hexagonal CdSe, Te_Se center / r2SCAN+rVV10 / tellurium Bader net charge at a total defect charge of 0: -0.61 e
zinc-blende BP in F-43m, Te_P center / r²SCAN / tellurium Bader net charge at a total defect charge of +1: 0.00 e
clean GaSb (110) facet, neutral Te atom on Sb's site, 1.58 nm² cell / r2SCAN+rVV10 / q(Te) from Bader partitioning, first atomic layer: -0.53 e / Bader charge of Te in the second atomic layer: -0.54 e / Bader charge of Te in the second subsurface layer: -0.55 e / net Bader charge of the tellurium atom in the fourth atomic layer: -0.54 e / Te Bader charge, sixth atomic layer: -0.54 e